| compound | case | functional | remark | result | experiment |
|---|---|---|---|---|---|
| amorphous SiO2/largely crystalline HfO2 with an oxide layer of 75% Ag and 25% Mo | - | r2SCAN with HSE06's opening | a learned potential made the glass | calculated E_g(slab) 2.754 eV | - |
| Ta5Si3 on CdSe(0001) | - | r²SCAN | - | interface energy per unit area 1.02 J/m² | - |
| Ir(111) on SnO2(110) (rutile structure) | - | r2SCAN+rVV10 | - | interface spacing 1.86 Å | - |
| Ag2SiO3(001)/Ca3GeO(100) junction | - | r2SCAN+rVV10 with HSE06 band edges | - | valence band offset E_v(Ag2SiO3) − E_v(Ca3GeO) -2.55 eV; conduction band offset E_c(Ag2SiO3) − E_c(Ca3GeO) -1.14 eV | - |
| P4/mmm NbIr(110) on P-4m2 CdZnTe2(001) [zincblende (100)] | - | r2SCAN+rVV10 | this method failed a lab check: work of separation | work of interfacial separation 2.14 J/m² | - |
| crystalline Zr3WC4 on amorphous Al2O3 | - | r²SCAN | a learned potential made the glass | Φ_m,vac (separated metal slab) 3.283 eV; unrelaxed W_ad 1.498 J/m² | - |
| a-Zn0.6Sc0.4O1.03N0.11/GaN gate stack | - | r2SCAN with hybrid band edges | a learned potential made the glass; this method failed a lab check: barrier for electrons | conduction band offset (Zn0.6Sc0.4O1.03N0.11 minus GaN) 0.391 eV | - |
| I-42d ZnGeP2(110) on Fm-3m Na2O(110) | - | r2SCAN+rVV10 with HSE06 band edges | - | valence band offset E_v(ZnGeP2) − E_v(Na2O) 2.58 eV; conduction band offset E_c(ZnGeP2) − E_c(Na2O) 0.86 eV | - |
| LiZn(100) on ThOTe(001) | - | r2SCAN+rVV10 with HSE06 band edges | this method failed a lab check: a barrier's change between two metals on one substrate | n-SBH -0.41 eV; p-SBH 0.95 eV | - |
| Cd(0001) on a PtSi(210) substrate | - | r2SCAN+rVV10 | - | work of separation (WoS) 1.63 J/m²; W_ad (capped at 2γ_metal) 0.92 J/m²; equilibrium wetting angle θ_eq 0 °; interface spacing 1.79 Å | - |
| GaN(10-10) covered by Ti4P3 | - | r²SCAN | - | interface energy per unit area 0.99 J/m² | - |
| In0.0625Al0.9375As0.0625P0.9375–Al0.6875Ga0.3125As0.375P0.625 heterointerface, strained to GaP (001) | - | HSE06 with spin–orbit coupling | - | conduction band offset E_c(Al0.6875Ga0.3125As0.375P0.625) − E_c(In0.0625Al0.9375As0.0625P0.9375) 0.182 eV; valence band offset E_v(In0.0625Al0.9375As0.0625P0.9375) − E_v(Al0.6875Ga0.3125As0.375P0.625) -0.388 eV; calculated E_g(In0.0625Al0.9375As0.0625P0.9375) 2.100 eV; calculated E_g(Al0.6875Ga0.3125As0.375P0.625) 1.894 eV | - |
| P in place of Si at the interface of C54-TiSi2(311) on Si(111) | 1.3×10¹⁴ per cm² | r²SCAN | an idealized interface; this method failed its lab check | n-type Schottky barrier Φ_Bn 0.24 eV; hole Schottky barrier height 0.54 eV | - |
| MgS/ZnSe on ZnSe(110) | - | HSE06 with spin–orbit coupling | - | conduction band offset E_c(ZnSe) − E_c(MgS) -0.594 eV; valence band offset E_v(MgS) − E_v(ZnSe) -1.621 eV; calculated E_g(MgS) 4.539 eV; calculated E_g(ZnSe) 2.323 eV | - |
| ZnTe(110) covered by Pd2Ga | - | r²SCAN | - | interface energy per unit area 0.99 J/m² | - |
| P42/mnm TaO2(110) on P4/nmm AgLaOS(001) | - | r2SCAN+rVV10 | - | shortest nearest-neighbor distance across the interface 2.29 Å; dipole-induced potential shift at the interface -0.60 eV | - |
| a-Hf0.6B0.4O1.8/GaN gate stack | - | r2SCAN with hybrid band edges | a learned potential made the glass; this method failed a lab check: barrier for electrons | conduction band offset (Hf0.6B0.4O1.8 minus GaN) 2.613 eV | - |
| Cu(110) with a RuO2(100) overlayer | - | r2SCAN+rVV10 | - | work of interfacial separation 1.89 J/m²; shortest nearest-neighbor distance across the interface 1.92 Å; Φ(RuO2) − Φ(Cu) 1.24 eV | - |
| α-FeSi2 on 6H-SiC(0001) | - | r²SCAN | - | interface energy per unit area 1.36 J/m² | - |
| LaZn(111) on rhombohedral Al2O3(01-12) | - | r2SCAN+rVV10 with HSE06 band edges | this method failed a lab check: a barrier's change between two metals on one substrate | n-SBH 3.24 eV; p-SBH 4.95 eV | - |
| CaTiSiO5(100) with a LuPd(111) overlayer | - | r2SCAN+rVV10 | this method failed a lab check: work of separation | work of interfacial separation 1.60 J/m² | - |
| I41/a CaZnF4(001) on Cmcm Ta3N5(110) | - | r2SCAN+rVV10 | - | work of interfacial separation 1.12 J/m²; shortest nearest-neighbor distance across the interface 1.91 Å; dipole-induced potential shift at the interface -0.52 eV | - |
| Fe(110) on a polar orthorhombic hafnia-type ZrO2(100) substrate | - | r2SCAN+rVV10 | this method failed a lab check: a work of adhesion's change between two substrates | work of separation (WoS) 1.92 J/m²; W_ad (capped at 2γ_metal) 1.92 J/m²; equilibrium wetting angle θ_eq 109 ° | Fe on ZrO2: work of adhesion = 1.37 J/m² (liquid metal, in Ar + H2, sessile drop contact angle) |
| cubic HfO2(110) with a TiGe2(111) overlayer | - | r2SCAN+rVV10 | - | shortest nearest-neighbor distance across the interface 1.98 Å; dipole-induced potential shift at the interface 1.54 eV | - |